## O dangling bond (one Hf back-bond) near the a-HfO2/1L-WSe2 interface, 1.3 Å into the amorphous HfO2 from interface 1, Fermi level at the VBM of monolayer WSe2, against H2 molecules
HSE06+D3(BJ) results
remark: one site in one model; includes a wider rearrangement of the stack; not checked against measurements
formation energy from the H-passivated site (charge +1): 2.81 eV